According to HSE06-D3(BJ)//r²SCAN+rVV10 with a CCSD(T) cluster correction, the reaction BH3(g) → BH2* + H* (dissociative adsorption) at the two atoms of one dimer (bare Si and bare Si) on otherwise Br-terminated Si(001)-(2×1) (2.36 nm² simulation cell) (remark: r2SCAN+rVV10 missed its lab check on barriers; a higher saddle may lie on the way; the saddle covers only a later part of the step; the saddle covers only part of the step) has an activation energy for the back reaction of 0.10 eV.